{"compound": "CdCl2", "space_group": "R-3m, no. 166", "system": "2D form, 3 monolayers", "method": "HSE06@PBE", "electron affinity χ [eV]": 4.01}